DFT results

ordered Ba0.5Sr0.25Ca0.25Te [P2/m]
functional: HSE06 hybrid DFT
remark: doubtful: it includes the strain energy of another functional's geometry
formation energy referenced to the R-3m phases of BaSrTe2 and BaCaTe2: 4.734 meV atom⁻¹

ordered Ba0.5Sr0.125Ca0.375Te [R-3m]
functional: vdW-DF
remark: doubtful: it includes the strain energy of another functional's geometry
formation energy referenced to the R-3m phases of BaSrTe2 and BaCaTe2: 3.669 meV atom⁻¹